Crystal, Space group, Theory, Result
YPd₁₂B₄, No. 204, DFT-r2SCAN, first-neighbor distance r(Pd–B) 2.11 Å; first-neighbor distance r(Y–Pd) 2.90 Å
TiPd₄Au, No. 67, DFT-r2SCAN, first-neighbor distance r(Ti–Pd) 2.63 Å; Pd–Pd nearest-neighbor distance 2.76 Å; first-neighbor distance r(Pd–Au) 2.77 Å
Ho₂Pt₉Ge₃, No. 15, DFT-r2SCAN, first-neighbor distance r(Pt–Ge) 2.45 Å; first-neighbor distance r(Ho–Pt) 2.93 Å
CuAu₄Zn₅, No. 123, DFT-r2SCAN, first-neighbor distance r(Cu–Zn) 2.58 Å; first-neighbor distance r(Au–Zn) 2.71 Å
LiFeF₅, No. 15, r2SCAN+U, first-neighbor distance r(Fe–F) 1.76 Å; first-neighbor distance r(Li–F) 1.97 Å
NaMgHgF₅, No. 15, DFT-r2SCAN, first-neighbor distance r(Mg–F) 1.96 Å; first-neighbor distance r(Hg–F) 2.21 Å; first-neighbor distance r(Na–F) 2.21 Å
FrLaMnSe₃, No. 63, r2SCAN+rVV10, first-neighbor distance r(Mn–Se) 2.49 Å; first-neighbor distance r(La–Se) 3.00 Å; first-neighbor distance r(Fr–Se) 3.72 Å
RbAc(SO₄)₂, No. 2, DFT-r2SCAN, first-neighbor distance r(S–O) 1.47 Å; first-neighbor distance r(Ac–O) 2.58 Å; first-neighbor distance r(Rb–O) 2.83 Å
Rb₃Bi₂SbTe₆, No. 12, r2SCAN+rVV10, first-neighbor distance r(Sb–Te) 3.10 Å; first-neighbor distance r(Bi–Te) 3.16 Å; first-neighbor distance r(Rb–Te) 3.62 Å
Y₅NiAg₄, No. 123, DFT-r2SCAN, first-neighbor distance r(Y–Ni) 2.98 Å; first-neighbor distance r(Y–Ag) 3.12 Å
SrPa2PuO8, I-4m2, DFT-r2SCAN, first-neighbor distance r(Pa–O) 2.30 Å; first-neighbor distance r(Pu–O) 2.35 Å; first-neighbor distance r(Sr–O) 2.47 Å
WNi₁₂Sn₃, No. 123, DFT-r2SCAN, Ni–Ni nearest-neighbor distance 2.50 Å; first-neighbor distance r(W–Ni) 2.50 Å; first-neighbor distance r(Ni–Sn) 2.58 Å